| Compound | Symmetry | System | lab value | Method | Remark | Result |
|---|---|---|---|---|---|---|
| CsCl-type CuZr | - | -0.75% (001) biaxial strain | - | DFT-LDA | - | N(E) within ~0.2 eV of E_F 1.279 states/eV per atom; average Fermi velocity 3.234 10⁵ m/s; energy difference ΔE with respect to the unstrained lattice -0.088 meV/atom; average in-plane normal stress (+ tensile, − compressive) -0.172 GPa |
| hexagonal PbMgAg2 | P6_3/mmc | - | - | DFT-LDA | - | N(E) within ~0.2 eV of E_F 0.283 states/eV per atom |
| monoclinic Ni2PdPtGe4 | Pm | +2% (001) biaxial strain | - | GGA-PBE | - | N(E) within ~0.2 eV of E_F 0.304 states/eV per atom; energy difference ΔE with respect to the unstrained lattice 6.955 meV/atom; average in-plane normal stress (+ tensile, − compressive) 3.517 GPa |
| monoclinic AlMn2Sb | P2_1 | -1.6% (100) biaxial strain | - | GGA-PBE | - | N(E) within ~0.2 eV of E_F 0.485 states/eV per atom; spin polarization ratio near the Fermi energy -47.99 %; maximum site-projected spin moment 2.283 μB; energy difference ΔE with respect to the unstrained lattice 5.188 meV/atom; average in-plane normal stress (+ tensile, − compressive) -3.635 GPa |
| LuNi5 | P6/mmm | +2% uniaxial strain along [1-100] | - | GGA-PBE | - | N(E) within ~0.2 eV of E_F 1.037 states/eV per atom; spin polarization ratio near the Fermi energy -33.39 %; maximum site-projected spin moment 0.374 μB; energy difference ΔE with respect to the unstrained lattice 3.059 meV/atom; tension-positive uniaxial stress 3.582 GPa |
| L10 ZnPt | - | +1% (001) biaxial strain | - | MS2 | - | N(E) within ~0.2 eV of E_F 0.219 states/eV per atom; average Fermi velocity 10.76 10⁵ m/s |
| rhombohedral PbSi4C3Ge2 | R3m | external pressure of 8 GPa | - | LAK | - | N(E) within ~0.2 eV of E_F 0.090 states/eV per atom |
| B2 ScRu | Pm-3m | - | - | GGA-PBE | - | N(E) within ~0.2 eV of E_F 0.954 states/eV per atom; average Fermi velocity 5.012 10⁵ m/s |
| MgCoO2 | R-3m | - | - | GGA-PBE | - | N(E) within ~0.2 eV of E_F 0.695 states/eV per atom; average Fermi velocity 1.174 10⁵ m/s; spin polarization ratio near the Fermi energy -100 %; maximum site-projected spin moment 2.572 μB |
| tetragonal Al3CuPd3Pt | P4mm | -3.6% (100) biaxial strain, out-of-plane dimension fixed | - | GGA-PBE | - | N(E) within ~0.2 eV of E_F 0.330 states/eV per atom; average in-plane normal stress (+ tensile, − compressive) -14.33 GPa |
| hexagonal CuCaP | P6_3/mmc | +0.5% (0001) biaxial strain | - | optB88-vdW | - | N(E) within ~0.2 eV of E_F 0.131 states/eV per atom |
| trigonal Cu2NiCo | P3m1 | - | - | DFT-LDA | - | N(E) within ~0.2 eV of E_F 0.696 states/eV per atom; spin polarization ratio near the Fermi energy -34.71 %; maximum site-projected spin moment 1.542 μB |
| orthorhombic PbGeH8 | Amm2 | lattice parameters set to PbSnH8 values | - | r2SCAN meta-GGA | - | N(E) within ~0.2 eV of E_F 0.185 states/eV per atom |
| Ti2Mo2VN5 | I4mm | - | - | LAK | - | N(E) within ~0.2 eV of E_F 0.467 states/eV per atom |
| Cu | Fm-3m | - | shear modulus = 48.3 GPa (293 K, 99.9% purity), Young's modulus = 129.8 GPa (isotropic), C11 = 168.4 GPa (fcc), C12 = 121.4 GPa (cubic, single crystal, 298 K) | GGA-PBE | - | N(E) within ~0.2 eV of E_F 0.307 states/eV per atom; average Fermi velocity 10.77 10⁵ m/s; Hill shear modulus 52.28 GPa; Hill-averaged Young's modulus 139.6 GPa; stiffness matrix element C11 177.4 GPa; stiffness matrix element C12 123.3 GPa |
| tetragonal NbTaMoC3 | I4mm | - | - | GGA-PBE | - | N(E) within ~0.2 eV of E_F 0.376 states/eV per atom |
| In6SSe2Te6 | - | 2D sheet, lattice parameters set to Sb6SSe2Te6 values | - | GGA-PBEsol | - | N(E) within ~0.2 eV of E_F 0.380 states/eV per atom |
| C15 V2Ta | Fd-3m | - | - | revPBE | - | N(E) within ~0.2 eV of E_F 1.380 states/eV per atom |
| monoclinic VCrTe4 | P2/m | - | - | DFT-LDA | - | N(E) within ~0.2 eV of E_F 0.790 states/eV per atom; spin polarization ratio near the Fermi energy 67.39 %; maximum site-projected spin moment 2.567 μB |
| Co3Cu3Cd2N2 | P-4m2 | +2.4% biaxial strain in the (001) plane | - | r2SCAN meta-GGA | - | N(E) within ~0.2 eV of E_F 0.404 states/eV per atom; spin polarization ratio near the Fermi energy -53.67 %; maximum site-projected spin moment 1.223 μB |
| orthorhombic NiIrSi | Amm2 | - | - | DFT-LDA | - | N(E) within ~0.2 eV of E_F 0.699 states/eV per atom |
| hexagonal Nb2TaC3 | P-6m2 | - | - | GGA-PBEsol | - | N(E) within ~0.2 eV of E_F 0.807 states/eV per atom |
| monoclinic Mo2NbSc | P2/m | - | - | r2SCAN meta-GGA | - | N(E) within ~0.2 eV of E_F 0.911 states/eV per atom; average Fermi velocity 4.206 10⁵ m/s |
| FeMg2O6 | - | 2D sheet | - | GGA-PBEsol | doubtful: the run may have ended in a false, metastable or unconverged electronic or spin state | N(E) within ~0.2 eV of E_F 1.415 states/eV per atom; spin polarization ratio near the Fermi energy -3.51 %; maximum site-projected spin moment 2.244 μB |